Ti$_2$ZrBaO$_7$ in C2
functional: DFT (PBEsol)
volume: 15.1 Å³/atom